DFT results

La5Ga2 (Ibam), (100) facet, 7.9 Å thick by PBEsol → density of states within about 0.2 eV of the Fermi level 1.521 states/eV per atom
Mg3ZnSi2O8 (R-3m), N substituting for O (3-fold site), 1 in 16 by r2SCANh → calculated widest gap near the Fermi level 2.506 eV, calculated gap between filled and empty levels 1.575 eV, net spin moment of the cell 1 μB, largest spin moment on one atom 0.573 μB
AgCrO3F (C2/m), substitutional nitrogen on the oxygen site (1-fold site), 1-in-12 replacement by rVV10 → calculated widest gap near the Fermi level 0.869 eV, calculated gap between filled and empty levels 0.317 eV
Ca6PdBi2 (P-62m) by PBEsol → bulk modulus 37 GPa
Zr4NiZn3 (P4/mmm), (110) facet, 11.5 Å thick by HSE06 → calculated band gap 0.00 eV
PdF4 (Cmce), 2D sheet, 1 monolayer by rev-vdW-DF2 → work function 9.26 eV
Nb2CSSe (P3m1) by r2SCAN+SOC → density of states within about 0.4 eV of the Fermi level 0.263 states/eV per atom
MoW3Cr9 (R3m) by HSE06 → volume 12.7 Å³ per atom
ScPtNiSn (F-43m), neutral tin vacancy defect, 32-atom cell, μ_i = μ_i(pure element) by PBEsol → formation energy 2.80 eV
CaPb2SnTe3S (Pm) by PBEsol → hole mass (harmonic mean over directions) 0.117 m_e, highest zone-centre vibration of the computed cell 192.5 cm⁻¹, energy of mixing from CaPb2SnTe4 and CaPb2SnS4 in the P2/m structure 36.71 meV/atom
Ga6P3As2Sb (Pm), neutral arsenic vacancy defect (site 2 of 2), 24-atom supercell by HSE06 → calculated gap between filled and empty levels 0.000 eV
Nb2MoAl (Ama2) by PET-OMAD-S (machine-learned potential) → formation energy -0.20 eV per atom
cubic Ca2Sn (Fm-3m) by r2SCAN → calculated widest gap near the Fermi level 0.891 eV, calculated gap between filled and empty levels 0.891 eV [experiment: Ca2Sn (Pnma): band gap 0.9 eV (298 K)]
NbCuTe2 (P2_1/m) by MACE-MPA-0 (machine-learned potential) → volume 22.7 Å³ per atom
Ta5Mo4 (I4/mmm), (100) facet, 9.6 Å thick by PET-OMat-S (machine-learned potential) → surface energy 3.25 J/m²
Hf8CN7 (P2/m) by OFR2 → density of states within about 0.4 eV of the Fermi level 0.227 states/eV per atom
U2Ir2Sn (P4/mbm), (100) facet, 11.4 Å thick by r2SCAN → net magnetic moment 0.79 μB per atom
HfZrTiS4Se2 (Cm) by PET-MAD-S 1.6 (machine-learned potential) (remark: doubtful: it includes the strain energy of another functional's geometry) → formation energy -1.63 eV per atom
Ta2VO6 (C2/m) by PBEsol+DMFT → calculated band gap 2.46 eV
Ti6Rh7Al16 (Fm-3m) by vdW-DF-cx → density of states within about 0.4 eV of the Fermi level 0.575 states/eV per atom
Zr3CP (Cmcm) by HSEsol → calculated band gap 0.00 eV
ZnRhF6 (R-3) by r2SCAN → lattice constant a 4.979 Å, lattice constant c 13.66 Å, density 4.795 g/cm³, mean distance to the nearest neighbour 1.931 Å, shortest distance between two atoms 1.919 Å
CaAu7 (Fm-3m), neutral gold self-interstitial, 32-atom supercell by TPSS → density of states within about 0.4 eV of the Fermi level 0.294 states/eV per atom
Sr2Sb2O7 (Imma), neutral Sb vacancy (site 1 of 2), 44-atom cell, from the pure elements by MACE-MPA-0 (machine-learned potential) → formation energy 13.24 eV
Pd2AgSn4 (R-3m), substitutional antimony on the tin site (10-fold site), 1-in-16 replacement by PBEsol → density of states within about 0.4 eV of the Fermi level 0.381 states/eV per atom
K2NaSbO4 (I-4), (100) facet, 6.1 Å thick by LDA (remark: doubtful: it includes the strain energy of another functional's geometry) → surface energy 0.42 J/m²
NbV3S12 (P1) by rev-vdW-DF2 (remark: doubtful) → energy of mixing from NbS3 and VS3 in the P-1 structure 12.98 meV/atom
Cs2TaOCl5 (I4mm), neutral interstitial argon, 36-atom supercell by HSE06 → calculated widest gap near the Fermi level 4.119 eV, calculated gap between filled and empty levels 4.119 eV
PtS2, neutral platinum on the sulfur site in a sheet, 36-atom supercell by vdW-DF-C09 (remark: doubtful) → electron affinity 4.45 eV
Sc6PtSe2 (P-62m), (10-10) facet, 6.5 Å thick by MS-B86bl → density of states within about 0.2 eV of the Fermi level 1.211 states/eV per atom
LuIrSn (P-62m), (10-10) facet, 19.3 Å thick by PBEsol → work function 3.84 eV
NbW3Se8 (Pmm2), As substituting for Se (site 2 of 4), 1 in 16 by rev-vdW-DF2 → substitution energy 1.47 eV